H at the Σ5 (310)[001] symmetric tilt grain boundary in bcc Mo, interstitial, 6.37 solute atoms per nm² | PBEsol + Landauer transport (remark: the same calculation in r2SCAN missed its lab check on pure metals' clean boundaries) | excess specific resistance relative to the clean boundary 0.153 fΩ m² | specific resistance 0.789 fΩ m² | mean probability of electron backscattering at the interface 50.0 % | ballistic Landauer conductance per unit area 0.6330 ×10¹⁵ S/m²
silver-containing Σ = 3 (111)[1-10] symmetrical tilt (coherent twin) boundary in face-centred cubic Cu, substitutional solute on the Cu site, 1.51 atoms nm⁻² | LAK + Landauer transport (remark: the same calculation in r2SCAN missed its lab check on pure metals' clean boundaries; the solute hardly binds there; the solute's site lies off the boundary plane; may not be converged) | excess specific resistance relative to the clean boundary 0.0165 fΩ m² | specific resistance 0.0422 fΩ m² | mean probability of electron backscattering at the interface 4.50 % | ballistic Landauer conductance per unit area 1.065 ×10¹⁵ S/m²
Ru_Ni substitution at the Σ3 (112)[1-10] STGB in CsCl-type NiAl, 4.98 solutes per nm² of boundary | PBEsol + Landauer transport (remark: the same calculation in r2SCAN missed its lab check on pure metals' clean boundaries; may not be converged) | excess specific resistance relative to the clean boundary 0.374 fΩ m² | specific resistance 0.655 fΩ m² | mean probability of electron backscattering at the interface 40.7 % | ballistic Landauer conductance per unit area 0.6222 ×10¹⁵ S/m²
Cu-containing (21-31) twin boundary (TB) in HCP Ru, substitutional solute on the Ru site, 1.07 atoms nm⁻² | r²SCAN + Landauer transport (remark: this method missed its lab check on pure metals' clean boundaries; may not be converged) | excess specific resistance relative to the clean boundary 0.038 fΩ m² | specific resistance 0.805 fΩ m² | mean probability of electron backscattering at the interface 55.0 % | ballistic Landauer conductance per unit area 0.6829 ×10¹⁵ S/m²
Si at the Σ = 9 (221)[1-10] symmetric tilt grain boundary in fcc Rh, substitutional solute on the Rh site, 4.62 atoms nm⁻² | LAK + Landauer transport (remark: the same calculation in r2SCAN missed its lab check on pure metals' clean boundaries; may not be converged) | excess specific resistance relative to the clean boundary 0.16 fΩ m² | specific resistance 0.556 fΩ m² | mean probability of electron backscattering at the interface 55.9 % | ballistic Landauer conductance per unit area 1.005 ×10¹⁵ S/m²